DFT results

CsNaCd2P2 (P-3m1) / TM (remark: doubtful: it relaxed to a cell whose proportions differ from the given one's by over 8%) / E_form: -0.3 eV atom⁻¹
ScGaN2 (P3m1), -1.5% uniaxial strain along [1-100] / r2SCAN meta-GGA / mean transverse normal strain: 0.508 %
CsNbS₂ (P6̄m2) / HSE03 / calculated min. direct gap: 1.193 eV
Lu₂C₃N₆ (C2/m), at the lattice parameters of Y₂C₃N₆ / HSE06 hybrid DFT / calculated electronic band gap: 3.6 eV
TaW₂Cr (Imm2) / PBEsol+DMFT / largest long-lived d-shell local moment in the paramagnetic state: 0.147 Bohr magnetons / largest instantaneous d-shell moment m_inst: 1.892 Bohr magnetons / quasiparticle mass enhancement: 1.090
Ca2HfZrSbP3 (Pm), at 4 GPa / SCAN+rVV10 / near-Fermi-level density of states (DOS, window half-width ≈ 0.2 eV): 0.158 states/eV per atom
HfFe₅ (F4̄3m), +3.6% strain applied along the [110] axis / PBEsol+SOC / near-Fermi-level density of states (DOS, window half-width ≈ 0.2 eV): 0.741 states/eV per atom / largest local magnetic moment (spin contribution): 2.863 Bohr magnetons / largest single-atom μ_orb (magnitude): 0.062 Bohr magnetons
W₂SnS₃Se₃ (Cm) / SCAN+rVV10 / calculated electronic band gap: 0.5 eV
indium antimonate (F4̄3m) / vdW-DF2 / E_form: -0.9 eV atom⁻¹
Rb₂CdF₂Cl₂ (I4/mmm) / DFT-LDA / ⟨ε∞⟩: 2.707 / mean long-wavelength refractive index: 1.645 / optical anisotropy Δn (ne − no): 0.054
SrCa₃Cl₄Br₄ (Cm) / DFT (PBEsol) / ⟨ε∞⟩: 3.256 / mean long-wavelength refractive index: 1.804
Ge₂Sn₄SiC (Amm2), +0.8% strain applied along the [100] axis / DFT (PBEsol) / near-Fermi-level density of states (DOS, window half-width ≈ 0.2 eV): 0.222 states/eV per atom / ΔE vs. the undeformed cell: 0.299 meV/atom / σ (uniaxial, tension positive): 0.487 GPa
barium metaniobate (C2/m) / AM05 / effective mass of electrons: 1.01 m_0
InGa₃AsSb₃ (P3m1), at the lattice parameters of InGa₃PSb₃ / HISS / near-Fermi-level density of states (DOS, window half-width ≈ 0.2 eV): 0.022 states/eV per atom
YAl₃O₆ (R3̄) / DFT (PBEsol) / atomic volume: 11 Å3/atom
Mg₂HgZn₂Te₅ (R3m), shear strain of +6.75% between the [0001] and [112̄0] directions / r2SCAN meta-GGA (remark: without LO-TO splitting) / highest Γ-point phonon frequency: 281 1/cm
CsH₂As (Amm2) / DD-RSH-CAM / calculated electronic band gap: 3.2 eV
RuPtAl₂ (P4/mmm) / r2SCAN meta-GGA / near-Fermi-level density of states (DOS, window half-width ≈ 0.2 eV): 0.151 states/eV per atom / Fermi velocity averaged over the Fermi surface: 8.459 10⁵ m/s / isotropically averaged Drude plasma energy: 4.955 eV / intraband plasma frequency ωp (E ∥ ab): 4.823 eV / Drude plasma energy ħω_p along the c axis: 5.207 eV / directionally averaged resistivity–mean free path product: 20.31 10⁻¹⁶ Ω m²
Sn₂Ge₃Si₃ (Cm) / PET-OMat-S (machine-learned potential) / Hill-averaged shear modulus GH: 38.77 GPa / Hill Young's modulus EH: 95.14 GPa / highest zone-center phonon frequency of the computed cell: 376.4 1/cm / mixing energy relative to Ge₅Si₃ and Sn₅Si₃ in the Cm structure: 12.42 meV/atom / polycrystalline Poisson's ratio ν (Hill average): 0.227 / theoretical Vickers hardness (Hv, empirical model): 5.854 GPa
RhAsTe (Pca2₁) / DD-RSH-CAM+SOC / calculated min. direct gap: 1.139 eV
Ni₉Cu₂Ag (C2/m) / DFT-LDA / net spin moment: 0.4 μ_B/atom
W₄Pd (Fmmm) / vdW-DF3-opt2 / atomic volume: 16 Å3/atom
BaAu₂Sb₂ (P2₁/m) / PET-OMat-S (machine-learned potential) / E_form: -0.6 eV atom⁻¹
Sc₂GaP (Cmcm) / HSE06 hybrid DFT / near-Fermi-level density of states (DOS, window half-width ≈ 0.2 eV): 0.365 states/eV per atom / Hill-averaged shear modulus GH: 55.22 GPa / Hill Young's modulus EH: 137.4 GPa / polycrystalline Poisson's ratio ν (Hill average): 0.244 / longitudinal sound velocity vl (polycrystalline): 6.336 km/s / aggregate shear-wave velocity VS: 3.687 km/s